Task: estimate the HSE06 result for CsRuIO6 (space group #149).
Answer: calculated band gap 2.0 eV

Task: estimate the HSE06 result for LaPS4 (space group #11).
Answer: calculated band gap 2.4 eV

Task: estimate the r2SCAN result for AuIn (space group Pnma).
Answer: calculated band gap 0.0 eV
When AuIn (phase not stated) is measured, the band gap is 0 eV (a metal, no gap).

Q: What does r2SCAN give for Y2Fe3Ge5 (space group Ibam)?
A: The calculated band gap is 0.0 eV.

Q: What does HSE06 give for Bi2CuScS5 (space group #36)?
A: The calculated band gap is 1.7 eV.

Q: What does HSE06 give for NiCoSe4 (space group #14)?
A: The calculated band gap is 0.0 eV.

Task: estimate the r2SCAN result for Rh2In5 (space group #12).
Answer: calculated band gap 0.0 eV

Task: estimate the r2SCAN result for LaNiRhGaSb (space group P4/nmm).
Answer: calculated band gap 0.0 eV

Task: estimate the HSE06 result for Tl2MnCrF6 (space group I4/mmm).
Answer: calculated band gap 2.6 eV

Q: What does HSE06 give for LiEuAs2O7 (space group #1)?
A: The calculated band gap is 3.8 eV.

Task: estimate the r2SCAN result for CoIrZnGa (space group #216).
Answer: calculated band gap 0.0 eV

Q: What does HSE06 give for defect chalcopyrite ZnGa2Se4 (space group I-4)?
A: The calculated band gap is 2.5 eV.
Experimentally, ZnGa2Se4 (I-4) has a band gap of 2.2 eV (defect chalcopyrite, 298 K, approximate).

Task: estimate the HSE06 result for Na3Bi2MnSe6 (space group #2).
Answer: calculated band gap 0.3 eV

Q: What does r2SCAN give for Hf2ZrSe (space group Cmcm)?
A: The calculated band gap is 0.0 eV.

Task: estimate the HSE06 result for TiPdAgAl (space group #216).
Answer: calculated band gap 0.0 eV

Task: estimate the HSE06 result for K3Pb2Cl8 (space group #2).
Answer: calculated band gap 0.8 eV

Q: What does HSE06 give for C16H14F6N4O6S2Te2 (space group P-1)?
A: The calculated band gap is 2.0 eV.

Q: What does HSE06 give for Cs2Pb3Br8 (space group #12)?
A: The calculated band gap is 3.9 eV.

Q: What does HSE06 give for CrGeSe4 (space group C2/m)?
A: The calculated band gap is 0.0 eV.

Task: estimate the r2SCAN result for Hf2MnGe2 (space group #12).
Answer: calculated band gap 0.0 eV

Q: What does HSE06 give for brezinaite (Cr3S4) (space group #12)?
A: The calculated band gap is 0.1 eV.

Q: What does r2SCAN give for RuV3S6 (space group #2)?
A: The calculated band gap is 0.0 eV.

Q: What does HSE06 give for CsGeVF6 (space group #1)?
A: The calculated band gap is 3.8 eV.

Q: What does HSE06 give for K5AuSb2 (space group #166)?
A: The calculated band gap is 1.6 eV.